With HSE, we obtain for a vacancy on the N sublattice in h-boron nitride (total spin moment of 0 μB in the +1 charge state and 1 μB in the 0 charge state) (remark: such energies were too low in their lab check) an Eem for electron capture at q = +1 (vertical, if radiative) of 1.63 eV, an E_opt (vertical), electron photoionization to the conduction band from charge 0 of 3.08 eV, a vertical emission energy for radiative hole capture at charge state 0 of 2.47 eV and a vertical photoionization energy for hole emission from charge state +1 of 3.91 eV.

With r2SCAN+rVV10 on rev-vdW-DF2 geometries, we obtain for an ordered monolayer of the phosphonic acid C11H25O3P (R-PO(OH)2 → RPO3H* + H*, R = undecyl, H* on a surface anion) on bare AlN(10-10) (2.59 molecules per nm², 2 per cell) (remark: not checked against measurements; protons moved, so the layer isn't quite the equation's product) an average reaction energy per adsorbate (uncoated surface and gas as reference, negative = favourable) of -7.50 eV.